Computed values

crystal  symmetry  case  theory  remark  result  experiment
rutile iron dioxide  -  -  AM05  not the ground state; doubtful  N(E) within ~0.4 eV of E_F 0.885 states/eV per atom  -
Ge2SnTe2S2  #8  -  MS1  -  N(E) within ~0.4 eV of E_F 0.327 states/eV per atom; alloy formation enthalpy from the C2/m parent compounds Ge2SnTe4 and Ge2SnS4 33.59 meV/atom  -
SnPbGe2Te6  #149  -  LAK  -  N(E) within ~0.4 eV of E_F 0.261 states/eV per atom  -
Ti3W3Ge2Si  #189  -  DFT (r2SCAN)  -  N(E) within ~0.4 eV of E_F 0.694 states/eV per atom; maximum zone-centre vibrational frequency of the computational cell 476.0 cm⁻¹  -
In4Co4BiSb3  #215  uniaxial strain ∥ [110]: +2%  DFT (r2SCAN)  -  N(E) within ~0.4 eV of E_F 0.751 states/eV per atom; total energy per atom referenced to zero strain 2.409 meV/atom; longitudinal stress in uniaxial tension (+) or compression (−) 1.960 GPa  -
Sr2AgAl  #5  -  DFT (PBEsol)  -  N(E) within ~0.4 eV of E_F 0.831 states/eV per atom  -
Ba2HfTiRh2P4  #21  -  r2SCAN-L  -  N(E) within ~0.4 eV of E_F 0.440 states/eV per atom; alloy formation enthalpy from the I-4m2 parent compounds BaTiRhP2 and BaHfRhP2 6.157 meV/atom  -
Ti3ZnN2  P63/mmc  -  DFT (PBEsol)  -  N(E) within ~0.4 eV of E_F 0.492 states/eV per atom; polycrystalline shear modulus in the Voigt-Reuss-Hill approximation 117.3 GPa; Young's modulus (Voigt–Reuss–Hill average) 288.3 GPa; stiffness matrix element C11 360.9 GPa; stiffness matrix element C12 81.57 GPa; stiffness matrix element C13 109.9 GPa  -
A15 V3Au  -  -  DFT (PBEsol)  -  N(E) within ~0.4 eV of E_F 1.411 states/eV per atom  -
SrNiAuZn2  #63  -  AM05  -  N(E) within ~0.4 eV of E_F 0.513 states/eV per atom  -
Sc3Hf2AlRh6  #71  -  DFT (LDA)  -  N(E) within ~0.4 eV of E_F 0.591 states/eV per atom  -
Ca2CdPd2  #12  -  r2SCAN+D3(BJ)  -  N(E) within ~0.4 eV of E_F 0.406 states/eV per atom  -
MoTi5N6  #123  -  DFT (r2SCAN)  -  N(E) within ~0.4 eV of E_F 0.471 states/eV per atom  -
CaCdGe  #129  -  hybrid DFT (HSE06)  -  N(E) within ~0.4 eV of E_F 0.145 states/eV per atom  -
TaIr5  P2/m  -  r2SCAN+rVV10  -  N(E) within ~0.4 eV of E_F 0.631 states/eV per atom  -
Ir2RhCo2  #63  -  DFT (PBEsol)  -  N(E) within ~0.4 eV of E_F 1.360 states/eV per atom; near-E_F spin polarization -2.71 %; polycrystalline shear modulus in the Voigt-Reuss-Hill approximation 183.6 GPa; Young's modulus (Voigt–Reuss–Hill average) 458.5 GPa; maximum zone-centre vibrational frequency of the computational cell 268.6 cm⁻¹; largest local spin magnetic moment μ_spin 1.053 μB  -
Cr3Si-type Ti3Pt  -  -  DFT (r2SCAN)  -  N(E) within ~0.4 eV of E_F 1.164 states/eV per atom  -
AgTlO2  #12  -  DFT (PBEsol)  -  N(E) within ~0.4 eV of E_F 0.282 states/eV per atom  -
Sc4CuAgGa6  Fmm2  -  AM05  -  N(E) within ~0.4 eV of E_F 0.548 states/eV per atom  -
AgInTe2 (silver indium telluride)  #12  -  DFT (PBEsol)  -  N(E) within ~0.4 eV of E_F 0.493 states/eV per atom; maximum zone-centre vibrational frequency of the computational cell 128.6 cm⁻¹  -
FePt (iron platinum)  #51  -  hybrid DFT (HSE06)  -  N(E) within ~0.4 eV of E_F 0.424 states/eV per atom; largest local spin magnetic moment μ_spin 3.595 μB  FePt (chemically ordered): ordered moment 2.8 μB (for Fe, neutron diffraction)
Sr3CaRh6Mg2  #160  -  DFT (PBEsol)  doubtful: the average over energy may be far from the value at the Fermi level itself, and can even change the other way  N(E) within ~0.4 eV of E_F 0.943 states/eV per atom  -
ZrPt6Si4  #187  -  DFT (r2SCAN)  -  N(E) within ~0.4 eV of E_F 0.318 states/eV per atom  -
Pd6CuAu2Zn3  #65  at a pressure of 5 GPa  DFT (PBEsol)  -  N(E) within ~0.4 eV of E_F 0.289 states/eV per atom  -